Calculated properties

Si(100) 2×1 with both atoms of every dimer bearing one H, etch step (*Si)2(*SiH)SiF + HF(g) + H2O(g) → (*Si)2SiF2 + *SiH2 + H2O(g) (HF breaking the Si-Si dimer bond, with H2O as the proton's relay), periodic surface cell, 1.18 nm² in area by r2SCAN+rVV10 => lower bound on the transition state's imaginary frequency 381 cm-1
hydroxylated (101) surface of α-cristobalite SiO<sub>2</sub>, 4.9 OH nm⁻², all single silanols, reaction O-AlMe2* + N2H4 → O-AlMe(NHNH2)* + CH4 (co-reactant's ligand exchange; following O-H* + AlMe3 → O-AlMe2* + CH4; the grafted Al is bonded to one O and one OH of the surface), slab model with a 1.63 nm² lateral cell by r2SCAN+rVV10 => lower bound on the transition state's imaginary frequency 713 cm-1